Calculated properties

In2GePo [I-42d], (110) surface
functional: r2SCAN+rVV10
surface energy: 0.53 J/m2

Cs₂Au₂Sn [I4/mmm]
functional: DFT (r2SCAN)
energy of formation: -0.33 eV/atom

MnBe3 [Pmmn]
functional: DFT (r2SCAN)
volume: 9.0 Å³/atom

LuCuO₃ [P6₁22]
functional: r2SCAN+U
bulk modulus: 169 GPa

RuIrTeO₆ [P2₁]
functional: r2SCAN+rVV10
energy of formation: -1.09 eV/atom

Ba2Sc2Te5 [C2/m]
functional: DFT (r2SCAN)
density: 5.06 g/cm³
energy above competing phases: 71 meV/atom
cohesive energy: 4.30 eV/atom

CaCd₂Cl₆ [P3̄1m]
functional: DFT (r2SCAN)
volume: 25.8 Å³/atom

V2P [Pnma], (001) surface
functional: DFT (r2SCAN)
surface energy: 2.32 J/m2